Calculated properties

| formula | space group | case | observed | functional | remark | result |
|---|---|---|---|---|---|---|
| Zr6C | P-31m, no. 162 | - | - | MACE-MPA-0 (machine-learned potential) | - | volume 20.8 Å³/atom |
| MnNiV2O7 | C2 | -4.5% uniaxial strain along [001] | - | r²SCAN | not the ground state | lattice constant a 6.535 Å; lattice constant b 8.671 Å; lattice constant c 4.752 Å; density 4.143 g/cm³; mean distance to the nearest neighbour 1.767 Å; shortest distance from Ni to its first shell of neighbours 2.036 Å |
| RbKCl2F12 | R-3, no. 148 | -1% biaxial strain in the (11-20) plane | - | r²SCAN | doubtful | electron effective mass 3.19 m_e |
| C9H11NO3 | P1 | - | - | HSEsol | - | electron effective mass 2.44 m_e |
| LiBSe2 | I-42d, no. 122 | - | - | SevenNet-l3i5 (machine-learned potential) | - | bulk modulus 44 GPa |
| Sr2V3O8 | C2/m, no. 12 | - | - | LDA | doubtful: it includes the strain energy of another functional's geometry | formation energy -3.02 eV/atom |
| Ge6Si3C | I-4m2, no. 119 | - | - | PET-OMat-S (machine-learned potential) | - | lowest optical phonon at the zone centre (negative if imaginary) 70.07 cm⁻¹ |
| ZrTaGaC | P3m1, no. 156 | - | - | MACE-MPA-0 (machine-learned potential) | - | formation energy -0.65 eV/atom |
| SrBi2S4 | R-3m, no. 166 | - | - | rev-vdW-DF2 | - | energy relative to the R3m structure -171.1 meV/atom |
| MoNi3 | Pmmn | +2.4% biaxial strain in the (010) plane | - | HSE | - | computed band gap 0.00 eV |
| NbCu2Al | P4/mmm | - | - | HSE | - | computed band gap 0.00 eV |
| zinc-blende manganese(II) telluride | - | - | MnTe (hexagonal, P63/mmc): Debye temperature 160 K | GGA-PBEsol | not the ground state | elastic Debye temperature 152.9 K |
| WTi3S4Se4 | R3m, no. 160 | - | - | SevenNet-l3i5 (machine-learned potential) | - | lowest optical phonon at the zone centre (negative if imaginary) 64.39 cm⁻¹ |
| Fe6Si | R-3m, no. 166 | - | - | GGA-PBEsol | without LO-TO splitting | highest zone-center phonon 350 cm-1 |
| silicon carbide | P-4m2, no. 115 | -0.5% biaxial strain in the (001) plane | - | r²SCAN | - | strain normal to the (001) plane 0.292 % |
| In3GaAl2As6 | Cm, no. 8 | -1.2% biaxial strain in the (001) plane | - | SevenNet-l3i5 (machine-learned potential) | - | energy relative to the unstrained cell 2.165 meV/atom; mean in-plane stress, positive in tension -1.092 GPa |